DFT results

L12 MnPt3 was studied in DFT (r2SCAN), where its average Bader volume per Mn atom equals 9.5 Å^3 and its average Bader volume per Pt atom equals 16.7 Å^3. Within DFT (r2SCAN), La2GaAl2Si (space group P-6m2) is found to have an average Bader volume per La atom of 24.2 Å^3, an average Bader volume per Ga atom of 31.3 Å^3, an average Bader volume per Al atom of 15.3 Å^3 and an average Bader volume per Si atom of 32.9 Å^3.